Calculated properties

Q: What does r2SCAN meta-GGA give for Rb<sub>3</sub>InH<sub>6</sub> (space group Cmc2<sub>1</sub>, #36)?
A: The volume per atom is 23.3 Å3/atom.

Task: estimate the r2SCAN meta-GGA result for Li<sub>6</sub>Si<sub>2</sub>O<sub>7</sub> (space group P-42<sub>1</sub>m, #113).
Answer: incompressibility 88 GPa

Task: estimate the r2SCAN+rVV10 shifted to the HSE06 gap result for PbHgNpBr6 (space group P-31c).
Answer: long-wavelength index of refraction 2.21, high-frequency dielectric constant 4.87, RI at 589 nm 2.04, Δn(λ → ∞) 0.027, Δn at 589 nm 0.119 and direct absorption edge (α = 1 μm⁻¹) 1.19 eV

Q: What does r2SCAN meta-GGA give for Sr<sub>2</sub>Ir<sub>3</sub>CuGe<sub>4</sub> (space group P-4m2, #115)?
A: The Re ε<sub>r</sub> at 633 nm wavelength is -8.2 and the imaginary part of the dielectric function at 633 nm is 11.